PBE0-D3(BJ) predicts that the gas-phase reaction MoCpMe(CO)3 → MoMe(CO)3 + Cp has a shortest Mo-C distance to the leaving ligand in the reactant of 2.318 Å, a longest Mo-C distance to the leaving ligand in the reactant of 2.376 Å, a total Wiberg-Mayer bond order to the leaving ligand of 1.21, a Bader charge on the leaving ligand in the reactant of -0.32 e and an electronic dissociation energy to unrelaxed fragments of 550 kJ/mol. PBE0-D3(BJ) predicts that the gas-phase reaction Mo(C4H6)(CO)4 → Mo(CO)4 + butadiene (C4H6: butadiene) has a shortest Mo-C distance to the leaving ligand in the reactant of 2.304 Å, a longest Mo-C distance to the leaving ligand in the reactant of 2.425 Å, a total Wiberg-Mayer bond order to the leaving ligand of 1.22, a Bader charge on the leaving ligand in the reactant of -0.23 e and an electronic dissociation energy to unrelaxed fragments of 316 kJ/mol.